DFT results

Task: estimate the LAK on r2SCAN geometries result for an O atom (of a hydroxyl; neighbours Ga at 2.11 Å (which has 5 O), Zn at 2.11 Å (6 O), In at 2.19 Å (5 O); H at 0.969 Å; 0.97 Å from the defect) at interstitial H (charge +1; as a hydroxyl; nearest metals Ga at 2.6 Å, In at 2.6 Å, Zn at 2.6 Å, Zn at 2.9 Å and Ga at 3.2 Å) in InGaZnO4 (amorphous) (remark: such values missed their lab check; a learned potential made the glass; includes a lasting rearrangement of the glass).
Answer: ¹⁷O C_Q -6.06 MHz and ηQ 0.43

Task: estimate the ωB97M-V//r2SCAN+rVV10 result for the reaction O-H* + GeH4 → O-GeH3* + H2 on dried amorphous SiO2, with strained, exposed Si and 1.4 free OH per nm² (1.45 nm² cell) (remark: not checked against measurements; one patch of a glass that a learned potential made; the slab has a lower form).
Answer: adsorbed-product state energy with respect to the isolated reactants -0.41 eV, ΔEr for non-interacting reactants going to non-interacting products -0.36 eV and by-product desorption energy 0.05 eV